Simulation summary

[PBE] As2 Ga5 P2 Sb1 in R3m, (10-10) plane strained biaxially by -2.4%: energy relative to the unstrained cell = 11.57 meV/atom, mean in-plane stress, positive in tension = -3.337 GPa
[PET-OMat-S (machine-learned potential)] L12 Ni₃Fe, -4.5% biaxial (001) strain at constant perpendicular cell length: energy relative to the unstrained cell = 56.20 meV/atom, mean in-plane stress, positive in tension = -22.28 GPa
[PBEsol] GeS₂ (germanium disulfide), atomically thin sheet, biaxially strained in plane by +0.8%: energy relative to the unstrained cell = 1.125 meV/atom, mean in-plane stress, positive in tension = 0.588 N/m
[PBEsol] tetragonal cesium lead iodide, (001) plane strained biaxially by -4.5%: energy relative to the unstrained cell = 24.48 meV/atom, mean in-plane stress, positive in tension = -2.111 GPa
[MACE-MPA-0 (machine-learned potential)] GeSb2STe3, sheet, +0.8% uniaxial strain along a shortest lattice vector: energy relative to the unstrained cell = 0.285 meV/atom, uniaxial stress, positive in tension = 0.512 N/m
[PET-OMAD-S (machine-learned potential)] Si6C5Ge in Cm, +0.5% biaxial strain in the (001) plane: energy relative to the unstrained cell = 0.829 meV/atom, mean in-plane stress, positive in tension = 2.206 GPa
[PBE] Al2 In4 P3 Sb3 in P3m1, +2.25% axial strain along [0001] at fixed cross-section: energy relative to the unstrained cell = 4.480 meV/atom, uniaxial stress, positive in tension = 2.142 GPa
[PBE] defect chalcopyrite cadmium indium selenide, (100) plane strained biaxially by +2.4%: energy relative to the unstrained cell = 3.068 meV/atom, mean in-plane stress, positive in tension = 0.758 GPa
[r2SCAN] Pb1 S1 Se1 Sn1 in Pmm2, +4.5% shear deformation between [010] and [100]: energy relative to the unstrained cell = 2.853 meV/atom, shear stress = 0.731 GPa
[non-SCC DFTB (tight binding)] beta-cristobalite silica in Fd-3m, (111) plane strained biaxially by -0.5%: energy relative to the unstrained cell = 0.752 meV/atom, mean in-plane stress, positive in tension = -1.489 GPa
[MACE-MPA-0 (machine-learned potential)] VMoN2 in P63/mmc, +1.6% biaxial strain in the (0001) plane: energy relative to the unstrained cell = 9.577 meV/atom, mean in-plane stress, positive in tension = 9.834 GPa
[PET-OMAD-S (machine-learned potential)] Y2InGaO6 in P-6m2, +2% biaxial strain in the (0001) plane: energy relative to the unstrained cell = 6.751 meV/atom, mean in-plane stress, positive in tension = 3.942 GPa
[PBE+SOC] cubic BaSnO3 in Pm-3m, -0.5% uniaxial strain along [001]: energy relative to the unstrained cell = 0.287 meV/atom, uniaxial stress, positive in tension = -1.125 GPa
[Stillinger-Weber (force field)] sphalerite (zinc sulfide), (001) plane strained biaxially by +1.6%: energy relative to the unstrained cell = 2.571 meV/atom, mean in-plane stress, positive in tension = 1.303 GPa
[rigid-ion Morse (force field)] Ge1 O8 Ti1 Zr2 in Cm, (100) plane strained biaxially by +2%: energy relative to the unstrained cell = 9.019 meV/atom, mean in-plane stress, positive in tension = 5.284 GPa
[MACE-MPA-0 (machine-learned potential)] O4 Ti1 V1 in I-4m2, (001) plane strained biaxially by +0.75%: energy relative to the unstrained cell = 0.896 meV/atom, mean in-plane stress, positive in tension = 1.630 GPa
[MEAM (force field)] 33R-SiC in R3m, -1.5% uniaxial strain along [11-20]: energy relative to the unstrained cell = 2.645 meV/atom, uniaxial stress, positive in tension = -5.459 GPa
[PET-OMat-S (machine-learned potential)] Ag5 O6 Pb2 in P-31m, +4.5% shear deformation between [0001] and [11-20]: energy relative to the unstrained cell = 0.970 meV/atom, shear stress = 0.429 GPa
[SevenNet-l3i5 (machine-learned potential)] Al2 Ga2 Ge1 O8 in Cm, +2% axial strain along [001] at fixed cross-section: energy relative to the unstrained cell = 3.987 meV/atom, uniaxial stress, positive in tension = 5.839 GPa
[PET-OMat-S (machine-learned potential)] Ta2NbN3 in P-6, -3.6% biaxial strain in the (0001) plane, other dimensions held: energy relative to the unstrained cell = 72.48 meV/atom, mean in-plane stress, positive in tension = -29.97 GPa
[bond-order (force field)] ordered Cd₀.₁₂₅Zn₀.₈₇₅Te in R3m, (0001) plane strained biaxially by -1%: energy relative to the unstrained cell = 1.609 meV/atom, mean in-plane stress, positive in tension = -0.943 GPa
[PET-OMat-S (machine-learned potential)] As1 In7 P6 in R3m, (0001) plane strained biaxially by +0.8%: energy relative to the unstrained cell = 1.318 meV/atom, mean in-plane stress, positive in tension = 0.969 GPa
[PBEsol] Pb2SnSe2Te in I4mm, -1.5% uniaxial strain along [100]: energy relative to the unstrained cell = 1.124 meV/atom, uniaxial stress, positive in tension = -0.795 GPa
[r2SCAN+D3(BJ)] PbSiO₃ (lead metasilicate) in Pm-3m, +2.25% shear deformation between [001] and [110]: energy relative to the unstrained cell = 3.686 meV/atom, shear stress = 5.256 GPa
[MACE-MPA-0 (machine-learned potential)] La2Y2Lu2O9 in P3m1, -2.4% uniaxial strain along [0001]: energy relative to the unstrained cell = 2.952 meV/atom, uniaxial stress, positive in tension = -2.714 GPa
[GFN1-xTB (tight binding)] 3R-tungsten disulfide in R3m, uniaxial [11-20] strain of +0.8%: energy relative to the unstrained cell = 0.655 meV/atom, uniaxial stress, positive in tension = 1.521 GPa
[SevenNet-0 (machine-learned potential)] InGa2N3 in Cm, +1% biaxial strain in the (100) plane: energy relative to the unstrained cell = 2.073 meV/atom, mean in-plane stress, positive in tension = 2.512 GPa
[PET-MAD-S 1.6 (machine-learned potential)] ordered Sn₀.₅Ge₁.₅Pb in I-4m2, +4.5% axial strain along [100] at fixed cross-section: energy relative to the unstrained cell = 14.65 meV/atom, uniaxial stress, positive in tension = 3.344 GPa
[PBE+D3(BJ)] Al1 As1 Ga1 Sb1 in R3m, +3% biaxial (0001) strain at constant perpendicular cell length (remark: doubtful: it includes the strain energy of another functional's geometry): energy relative to the unstrained cell = 11.69 meV/atom
[MACE-MPA-0 (machine-learned potential)] Ta3Nb3CN2 in P3m1, -2.25% biaxial strain in the (0001) plane, other dimensions held: energy relative to the unstrained cell = 27.89 meV/atom, mean in-plane stress, positive in tension = -15.92 GPa
[PET-MAD-S 1.6 (machine-learned potential)] K2 Nb1 O6 Ta1 in P4mm, uniaxial [100] strain of -1.5%: energy relative to the unstrained cell = 2.719 meV/atom, uniaxial stress, positive in tension = -4.502 GPa
[PBE] antiperovskite Ca₃SbN, uniaxial [110] strain of +2%: energy relative to the unstrained cell = 3.286 meV/atom, uniaxial stress, positive in tension = 2.229 GPa